First-principles data

- H-terminated Si0.75Ge0.25(001)-(2×1), pseudomorphically strained to Si (−1.0%), reaction Si2H6(g) + H* → SiH3* + SiH4(g) (exchange with a surface group; the molecule's Si atom gives one of its own H atoms to the leaving group, and takes the surface's) at a surface Si atom, cell cross-section 2.36 nm² parallel to the surface: transition-state theory on rev-vdW-DF2//r2SCAN+rVV10 (remark: not checked against measurements; one random arrangement of the alloy) log10 of the rate constant in s⁻¹ from the adsorbed state at 800 °C 4.5
- otherwise clean Si(001)-2×1, with its top layer of Ge, reaction C2H5* → H* + C2H4(g) (β-hydride elimination; the group's β H atom goes to a surface Ge atom that is two bonds from its site) at the two atoms of one dimer (Ge-C2H5 and Ge-H), 2.36 nm² cell: transition-state theory on r2SCAN+rVV10 (remark: not checked against measurements; a spin crossing wasn't calculated; a state with two lone dangling bonds may have a lower, spin-polarized form; the products lie above the transition state) log10 of the rate coefficient for crossing the barrier, in s⁻¹, at 400 °C 0.9, log10 of the rate coefficient for crossing the barrier, in s⁻¹, at 600 °C 3.8, log10 of the rate coefficient for crossing the barrier, in s⁻¹, at 800 °C 5.6, log10 of the rate coefficient for crossing the barrier, in s⁻¹, at 1000 °C 6.9
- bare Co(0001) facet, reaction MoO2Cl* → MoO2* + Cl* (further dissociation; following MoO2Cl2 → MoO2Cl* + Cl*; the grafted Mo is bonded to four Co of the surface), cell cross-section 0.84 nm² parallel to the surface: transition-state theory on r2SCAN+rVV10 (remark: not checked against measurements) log10 of the rate coefficient for crossing the barrier, in s⁻¹, at 100 °C 5.1, log10 of the rate coefficient for crossing the barrier, in s⁻¹, at 200 °C 6.7, log10 of the rate coefficient for crossing the barrier, in s⁻¹, at 300 °C 7.7, log10 of the rate coefficient for crossing the barrier, in s⁻¹, at 400 °C 8.4
- clean Si(001)-(2×1), reaction SiH3Cl(g) → SiH2Cl* + H* (dissociative adsorption) at neighbouring atoms of two dimers in one row (bare Si and bare Si), cell cross-section 2.36 nm² parallel to the surface: transition-state theory on r2SCAN+rVV10 (remark: this method missed its lab check on barriers; the path was followed in a higher electronic state) log10 of the rate constant in s⁻¹ from the adsorbed state at 800 °C 11.0, log10 of the rate constant in s⁻¹ from the adsorbed state at 1000 °C 11.3
- GaN(0001) with co-adsorbed H on surrounding sites, reaction CH3* + H* → CH4(g) (recombinative desorption) at two neighbouring top atoms (In-CH3 and Ga-H), 0.75 ML H coverage, 1.05 nm² surface cell: transition-state theory on HSE06-D3(BJ)//r2SCAN+rVV10 (remark: r2SCAN+rVV10 missed its lab check on barriers) log10 of the rate coefficient for crossing the barrier, in s⁻¹, at 700 °C -0.9, log10 of the rate coefficient for crossing the barrier, in s⁻¹, at 900 °C 1.5, log10 of the rate coefficient for crossing the barrier, in s⁻¹, at 1100 °C 3.1
- GaN(10-10), outermost Ga atoms each bonded to one NH2, outermost N atoms each bonded to one H, reaction N-H* + HfCl4 → N-HfCl3* + HCl (first ligand exchange), cell cross-section 0.99 nm² parallel to the surface: transition-state theory on r2SCAN+rVV10 (remark: this method missed its lab check on barriers; a higher saddle may lie on the way; the products lie above the transition state) log10 of the rate constant in s⁻¹ from the adsorbed state at 100 °C 0.2, log10 of the rate constant in s⁻¹ from the adsorbed state at 200 °C 2.7, log10 of the rate constant in s⁻¹ from the adsorbed state at 300 °C 4.4, log10 of the rate constant in s⁻¹ from the adsorbed state at 400 °C 5.6
- (100) surface of HfF4 with one extra HfF4 unit, ligand transfer F* + TiCl4 → Cl* + TiFCl3, which hands Cl to the added Hf atom (originally bonded to 6 F), simulation cell with a 1.52 nm² cross-section parallel to the surface: transition-state theory on r2SCAN+rVV10 (remark: this method missed its lab check on barriers; a higher saddle may lie on the way; the products lie above the transition state) log10 of the rate constant (s⁻¹) from the adsorbed state at 150 °C 10.6, log10 of the rate constant (s⁻¹) from the adsorbed state at 250 °C 10.9, log10 of the rate constant (s⁻¹) from the adsorbed state at 350 °C 11.2
- Nb(110) with 3.3×10¹⁴ cm⁻² F adsorbed on the terrace, etch step *NbF2 + *F → NbF3(g) (the Nb is an adatom, and takes F from the terrace), simulation cell with a 1.23 nm² cross-section parallel to the surface: transition-state theory on RPBE//r2SCAN+rVV10 (remark: not checked against measurements; the products lie above the transition state) log10 of the rate coefficient for barrier crossing in s⁻¹ at 25 °C 2.5, log10 of the rate coefficient for barrier crossing in s⁻¹ at 250 °C 7.1, log10 of the rate coefficient for barrier crossing in s⁻¹ at 600 °C 9.5
- β-Si3N4(0001) with 6.0 surface NH2 and 6.0 surface NH species per square nanometre, reaction N-H* + SiPh(OMe)3 → N-SiPh(OMe)2* + MeOH (first ligand exchange), cell cross-section 1.50 nm² parallel to the surface: transition-state theory on r2SCAN+rVV10 (remark: this method missed its lab check on barriers; a higher saddle may lie on the way) log10 of the rate constant in s⁻¹ from the adsorbed state at 100 °C -0.9, log10 of the rate constant in s⁻¹ from the adsorbed state at 200 °C 1.8, log10 of the rate constant in s⁻¹ from the adsorbed state at 300 °C 3.6, log10 of the rate constant in s⁻¹ from the adsorbed state at 400 °C 4.9
- a-SiO2 with 4.1 OH/nm², reaction O-H* + O-AlMe(OiPr)* → (O)2Al(OiPr)* + CH4 (later ligand exchange; following O-H* + AlMe2(OiPr) → O-AlMe(OiPr)* + CH4; the grafted Al is bonded to one O and one OH of the surface), cell cross-section 1.45 nm² parallel to the surface: transition-state theory on ωB97M-V//r2SCAN+rVV10 (remark: r2SCAN+rVV10 missed its lab check on barriers; a higher saddle may lie on the way; one patch of a glass that a learned potential made) log10 of the rate coefficient for crossing the barrier, in s⁻¹, at 100 °C -0.1, log10 of the rate coefficient for crossing the barrier, in s⁻¹, at 200 °C 2.5, log10 of the rate coefficient for crossing the barrier, in s⁻¹, at 300 °C 4.2, log10 of the rate coefficient for crossing the barrier, in s⁻¹, at 400 °C 5.4
- clean In2O3(111) surface of the bixbyite phase, ligand transfer O* + Hacac → O-H* + acac*, which hands acac to a top In atom (originally bonded to 5 O), simulation cell with a 1.78 nm² cross-section parallel to the surface: transition-state theory on r2SCAN+rVV10 (remark: not checked against measurements) log10 of the rate constant (s⁻¹) from the adsorbed state at 150 °C 10.9, log10 of the rate constant (s⁻¹) from the adsorbed state at 250 °C 11.3, log10 of the rate constant (s⁻¹) from the adsorbed state at 350 °C 11.6
- a-InGaZnO4 with 6.9 OH/nm², reaction O-SnMe3* + H2O → O-SnMe2(OH)* + CH4 (co-reactant's ligand exchange; following O-H* + SnMe4 → O-SnMe3* + CH4; the grafted Sn is bonded to one O of the surface), cell cross-section 1.16 nm² parallel to the surface: transition-state theory on HSE06-D3(BJ)//r2SCAN+rVV10 (remark: r2SCAN+rVV10 missed its lab check on barriers; a lower path may exist; one patch of a glass that a learned potential made) log10 of the rate constant in s⁻¹ from the adsorbed state at 300 °C -0.6, log10 of the rate constant in s⁻¹ from the adsorbed state at 400 °C 1.3
- Mo(110) with 0.9 F per nm² on its terrace, etch step *MoF + *F → MoF2(g) (the Mo is an adatom, and takes F from the terrace), 1.12 nm² cell: transition-state theory on r2SCAN+rVV10 (remark: not checked against measurements; a higher saddle may lie on the way; the products lie above the transition state) log10 of the rate coefficient for barrier crossing in s⁻¹ at 25 °C 1.7, log10 of the rate coefficient for barrier crossing in s⁻¹ at 250 °C 6.5, log10 of the rate coefficient for barrier crossing in s⁻¹ at 600 °C 9.1
- Pt(111) with 5.6×10¹⁴ cm⁻² Cl adsorbed on the terrace, etch step *PtCl3 + *Cl → PtCl4(g) (the Pt is an adatom, and takes Cl from the terrace), simulation cell with a 1.07 nm² cross-section parallel to the surface: transition-state theory on RPBE//r2SCAN+rVV10 (remark: not checked against measurements; a higher saddle may lie on the way; its electronic state is in doubt; the products lie above the transition state) log10 of the rate coefficient for barrier crossing in s⁻¹ at 25 °C 1.5, log10 of the rate coefficient for barrier crossing in s⁻¹ at 250 °C 6.3, log10 of the rate coefficient for barrier crossing in s⁻¹ at 600 °C 8.8
- β-ZrF4 (-111) surface, ligand transfer F* + Hacac → acac* + HF, which hands acac to a top Zr atom (originally bonded to 6 F), simulation cell with a 1.80 nm² cross-section parallel to the surface: transition-state theory on ωB97M-V//r2SCAN+rVV10 (remark: r2SCAN+rVV10 missed its lab check on barriers; a higher saddle may lie on the way; the barrier may be largely the molecule's release from another site; the products lie above the transition state) log10 of the rate constant (s⁻¹) from the adsorbed state at 150 °C 0.6, log10 of the rate constant (s⁻¹) from the adsorbed state at 250 °C 2.8, log10 of the rate constant (s⁻¹) from the adsorbed state at 350 °C 4.3
- clean InAs(110) surface, reaction Si (adatom) + In (top layer) → Si (top layer) + In (adatom) (an adatom's exchange into the top layer), cell cross-section 1.57 nm² parallel to the surface: transition-state theory on rev-vdW-DF2//r2SCAN+rVV10 (remark: not checked against measurements) log10 of the rate coefficient for crossing the barrier, in s⁻¹, at 400 °C 10.2, log10 of the rate coefficient for crossing the barrier, in s⁻¹, at 550 °C 10.7, log10 of the rate coefficient for crossing the barrier, in s⁻¹, at 700 °C 10.9
- otherwise unpassivated GaN(10-10) surface, reaction H* + H* → H2(g) (recombinative desorption) at two bonded surface atoms (Al-H and N-H), cell cross-section 1.32 nm² parallel to the surface: transition-state theory on RPBE//r2SCAN+rVV10 (remark: r2SCAN+rVV10 missed its lab check on barriers) log10 of the rate coefficient for crossing the barrier, in s⁻¹, at 700 °C 4.1, log10 of the rate coefficient for crossing the barrier, in s⁻¹, at 900 °C 5.7, log10 of the rate coefficient for crossing the barrier, in s⁻¹, at 1100 °C 6.8
- otherwise H-covered 4H-SiC(0001) with bilayer steps, reaction SiH2Cl* + H* → SiH2* + HCl(g) (elimination from an adsorbed fragment; the group's Cl leaves with the other site's H, and its Si atom bonds to that site) at an atom of a step's edge and a top atom bonded to it (C-SiH2Cl and Si-H), 2.62 nm² cell: transition-state theory on ωB97M-V//r2SCAN+rVV10 with a CCSD(T) cluster correction (remark: not checked against measurements) log10 k (s⁻¹) for barrier crossing from the initial state of the path, 1100 °C 2.6, log10 k (s⁻¹) for barrier crossing from the initial state of the path, 1350 °C 4.4, log10 k (s⁻¹) for barrier crossing from the initial state of the path, 1600 °C 5.7
- H-covered Si(001)-(2×1) having one As atom as the nearest non-bonded neighbour of the reaction site among equivalent top-layer sites, reaction H* + H* → H2(g) (recombinative desorption) at the two atoms of one dimer (Si-H and Si-H), As with no H attached, in-plane cell area 2.36 nm2: transition-state theory on HSE06-D3(BJ)//r2SCAN+rVV10 (remark: r2SCAN+rVV10 missed its lab check on barriers) log10 of the rate coefficient for crossing the barrier, in s⁻¹, at 400 °C -5.9, log10 of the rate coefficient for crossing the barrier, in s⁻¹, at 600 °C -1.4, log10 of the rate coefficient for crossing the barrier, in s⁻¹, at 800 °C 1.3, log10 of the rate coefficient for crossing the barrier, in s⁻¹, at 1000 °C 3.3
- otherwise adsorbate-free Ge(001)-(2×1), reaction SiH2* → SiH* + H* (decomposition of an adsorbed fragment; the group's H moves to a surface Ge atom that is two bonds from its site) bridging the two atoms of one dimer (Ge and Ge), cell cross-section 2.56 nm² parallel to the surface: transition-state theory on RPBE//r2SCAN+rVV10 (remark: r2SCAN+rVV10 missed its lab check on barriers) log10 of the rate coefficient for crossing the barrier, in s⁻¹, at 300 °C 2.5, log10 of the rate coefficient for crossing the barrier, in s⁻¹, at 400 °C 4.0, log10 of the rate coefficient for crossing the barrier, in s⁻¹, at 500 °C 5.2
- clean 2×1 Si(001) with all top-layer sites occupied by arsenic, reaction Sb (adatom) + As (top layer) → Sb (top layer) + As (adatom) (an adatom's exchange into the top layer), cell cross-section 2.36 nm² parallel to the surface: transition-state theory on RPBE//r2SCAN+rVV10 (remark: not checked against measurements; a lower path may exist) log10 of the rate coefficient for crossing the barrier, in s⁻¹, at 400 °C 2.1, log10 of the rate coefficient for crossing the barrier, in s⁻¹, at 600 °C 4.6, log10 of the rate coefficient for crossing the barrier, in s⁻¹, at 800 °C 6.1, log10 of the rate coefficient for crossing the barrier, in s⁻¹, at 1000 °C 7.2
- otherwise clean 2×1 Si0.25Ge0.75(001), reaction H* + H* → H2(g) (recombinative desorption) at the two atoms of one dimer (Si-H and Si-H), cell cross-section 2.51 nm² parallel to the surface: transition-state theory on RPBE//r2SCAN+rVV10 (remark: r2SCAN+rVV10 missed its lab check on barriers; one random arrangement of the alloy) log10 of the rate coefficient for crossing the barrier, in s⁻¹, at 300 °C -5.8, log10 of the rate coefficient for crossing the barrier, in s⁻¹, at 400 °C -2.9, log10 of the rate coefficient for crossing the barrier, in s⁻¹, at 500 °C -0.8
- clean Si(001)-2x1 with its in-plane lattice constant changed by +1.5%, reaction N (adatom) + Si (top layer) → N (top layer) + Si (adatom) (an adatom's exchange into the top layer), cell cross-section 2.44 nm² parallel to the surface: transition-state theory on rev-vdW-DF2//r2SCAN+rVV10 (remark: not checked against measurements; its electronic state is in doubt) log10 of the rate coefficient for crossing the barrier, in s⁻¹, at 400 °C 5.0, log10 of the rate coefficient for crossing the barrier, in s⁻¹, at 600 °C 6.9, log10 of the rate coefficient for crossing the barrier, in s⁻¹, at 800 °C 8.0, log10 of the rate coefficient for crossing the barrier, in s⁻¹, at 1000 °C 8.8
- adsorbate-free GaN(10-10) with one Sc incorporated in the top layer at the closest like site not bonded to the reaction center, reaction NH3(g) → NH2* + H* (dissociative adsorption; NH2 goes to the Ga atom and H to the N atom) at two bonded surface atoms (bare Ga and bare N), cell cross-section 1.32 nm² parallel to the surface: transition-state theory on r2SCAN+rVV10 (remark: this method missed its lab check on barriers; the adsorbed state is at another site) log10 of the rate constant in s⁻¹ from the adsorbed state at 700 °C 9.0, log10 of the rate constant in s⁻¹ from the adsorbed state at 900 °C 9.8, log10 of the rate constant in s⁻¹ from the adsorbed state at 1100 °C 10.3